DFT results

formula & system & method & remark & ¹⁷O QCC (C_Q) [MHz] \\
\hline
amorphous InGaZnO4 of low density (5.24 g/cm³) & O atom (bonded to 1 In and 2 Zn at 1.92 to 2.04 Å), defect-free, quenched sample 4 & HSE06 on r²SCAN geometries & such values missed their lab check; a learned potential made the glass; the sign means little, as η is near 1 & -3.73 \\